w-AlN, S-Zr pair (S(N)–Zr(Al)), charge 0, spin 1, about C3v symmetry, nucleus: Al with 4 N at 1.89 to 1.92 Å, 4.38 Å from the atom with the most spin
functional: DD-PBE0 on HSE06 geometries
quadrupole coupling constant CQ(²⁷Al): 3.38 MHz
spin-up minus spin-down electron count in the atom's Voronoi cell: 0.010 electrons